Calculated properties

alpha-quartz SiO$_2$ (No. 154), Zr$_\text{Si}$, charge 0, atom: Si with 4 O at 1.60 to 1.62 Å, 3.3 Å from the defect; r2SCAN ΔSCF (remark: such values missed their lab check; the frozen core may make Si's shifts 10 to 20% too large); Si 2p core-level binding energy shift from the defect-free crystal -0.39 eV; Si 2p BE shift due to initial-state effects, relative to the perfect lattice -0.28 eV; screening contribution to the Si 2p binding-energy shift with respect to the pristine crystal -0.11 eV
diamond cubic Si (Fd-3m), Sn on Si's site next to interstitial N, charge +1, atom: Si with 1 N at 1.75 Å, 3 Si at 2.32 to 2.59 Å and 1 Sn at 2.71 Å, 1.8 Å from the defect; HSE06 ΔSCF on r2SCAN geometries (remark: such values missed their lab check; one k-point can split like atoms by about 0.3 eV; the frozen core may make Si's shifts 10 to 20% too large); Si 2p core-level binding energy shift from the defect-free crystal 1.23 eV
(001)Si/HfO$_2$ structure, Si atom (bonded to 1 O at 1.67 Å, 2 Si at 2.39 to 2.45 Å and 1 Hf at 2.93 Å; 1.4 Å from the defect's centre; 0.2 Å into the Si from the interface) at an O vacancy (charge 0; 0.9 Å into the amorphous HfO2 from the interface) in a stack; PBEsol ΔSCF on HSE06 geometries (remark: atoms' shifts narrowly missed their lab check; one small model of the interface; the frozen core made Si's shifts 12% too large in test molecules); Si 2p BE shift vs. the same atom without the defect -0.99 eV; initial-state part of the defect-induced Si 2p BE shift (same atom, with vs. without the defect) -0.63 eV; Si 2p ΔBE, final-state part (with defect minus without, same atom) -0.36 eV
monoclinic HfO$_2$ (No. 14), (Si$_\text{Hf}$–N$_\text{O}$) defect complex, charge +3, on the O site with 3 Hf at 2.04 to 2.14 Å, atom: Si with 4 O at 1.71 to 1.80 Å and 1 N at 1.82 Å, part of the defect; r2SCAN ΔSCF (remark: such values missed their lab check; the frozen core may make Si's shifts 10 to 20% too large); Si 2p XPS chemical shift vs. Si on the Hf site (q = 0) 0.67 eV; initial-state term of ΔE$_B$(Si 2p) (reference: Si on the Hf site, defect charge 0) 0.87 eV; Si 2p XPS shift due to final-state effects (referenced to silicon substituting for hafnium in the 0 charge state) -0.20 eV